According to HISS, trigonal YIr2O6 (No. 162) has a largest spin moment on one atom of 0.834 μB.

At the DFT-r2SCAN level, a V_P^0 center (site 4 of 5) in monoclinic B6P5As (No. 8) (periodic cell with 24 atoms) (remark: doubtful) shows a largest spin moment on one atom of 0.344 μB.

At the DFT-r2SCAN level, monoclinic WCu2O5 (No. 12) shows a largest spin moment on one atom of 0.687 μB.

According to DFT-PBEsol, the (10-10) facet of trigonal CrTl2NaCl6 (No. 164) (17.9 Å slab) has a largest spin moment on one atom of 2.720 μB.

According to mBJ, rhombohedral FeLiC2O6 (No. 148) (remark: not the ground state) has a largest spin moment on one atom of 4.209 μB.

According to DFT-HSE06, a Fe_Co center in monoclinic CoCu2SiO5 (No. 12) (1/4 substitution) (remark: doubtful) has a largest spin moment on one atom of 3.669 μB.

At the DFT-r2SCAN level, the (10-10) facet of hexagonal VRbBr3 (No. 194) (19.0 Å slab) shows a largest spin moment on one atom of 2.660 μB.

At the HSE03 level, trigonal V2UO6 (No. 162) shows a largest spin moment on one atom of 1.159 μB.

According to GAM, triclinic FeZnPO5 (No. 2) has a largest spin moment on one atom of 3.978 μB.

According to vdW-DF2, cubic AlCoMn2 (No. 216) (remark: doubtful: the moment doesn't fit the electron count, so bands are partly filled on this k-mesh) has a largest spin moment on one atom of 3.520 μB.

According to vdW-DF-cx, an ultrathin sheet of monoclinic Sn2MnO2Cl2 (No. 12) (1-layer slab) (remark: not the ground state) has a largest spin moment on one atom of 4.532 μB.

At the r2SCAN+rVV10 level, triclinic In5Cu10B5Se19Br (No. 1) shows a largest spin moment on one atom of 0.309 μB.